First-principles data

Ta$_2$Ir$_5$Fe [Amm2] | MS1 (remark: doubtful: it includes the strain energy of another functional's geometry) | formation energy per atom: -0.59 eV atom⁻¹
AuBiAs [P2$_1$3] | SOGGA | formation energy per atom: -0.02 eV atom⁻¹
wurtzite-stannite Cu$_2$HgGeS$_4$ | r2SCAN | formation energy per atom: -0.38 eV atom⁻¹
ordered Mg$_{0.25}$Zn$_{0.75}$Se [Cc] | PBEsol | formation energy per atom: -0.79 eV atom⁻¹
HfZr$_2$Se$_6$ [P$\bar{3}$1c] | SG4 (remark: doubtful: it includes the strain energy of another functional's geometry) | formation energy per atom: -1.33 eV atom⁻¹
Sn$_2$ZrSeTe$_5$ [P3m1] | HSE06+D3(BJ) (remark: doubtful: it includes the strain energy of another functional's geometry) | formation energy per atom: -0.46 eV atom⁻¹
Pb$_2$ScBiO$_6$ [Fm$\bar{3}$m] | MS2 (remark: doubtful: it includes the strain energy of another functional's geometry) | formation energy per atom: -1.60 eV atom⁻¹
Zn$_3$Sn$_2$Se$_5$ [I4/mmm] | PET-OMat-S (machine-learned potential) | formation energy per atom: -0.36 eV atom⁻¹
Pd$_4$Ni$_5$ [I4/m] | PBEsol | formation energy per atom: 0.11 eV atom⁻¹
Sn2SSe3 [P3m1] | r2SCAN-L (remark: doubtful: it includes the strain energy of another functional's geometry) | formation energy per atom: -0.15 eV atom⁻¹
Co$_4$Ga$_3$Sn [P4/mmm] | PET-OMat-S (machine-learned potential) | formation energy per atom: -0.14 eV atom⁻¹
Pr$_2$Hf$_2$O$_5$S$_2$ [I4/mmm] | PBEsol | formation energy per atom: -3.19 eV atom⁻¹
Mn$_3$Co$_4$Al [Cmmm], Cmmm-type order, 42% pairs of dissimilar atoms | r2SCAN | formation energy per atom: -0.26 eV atom⁻¹
RbMnBiCl$_6$ [P312] | PBEsol | formation energy per atom: -1.29 eV atom⁻¹
Al$_3$Te$_2$Se$_2$ [C2/m] | PET-OMat-S (machine-learned potential) | formation energy per atom: -0.49 eV atom⁻¹
LaCoGe2 [Cmcm] | PET-OMat-S (machine-learned potential) | formation energy per atom: -0.68 eV atom⁻¹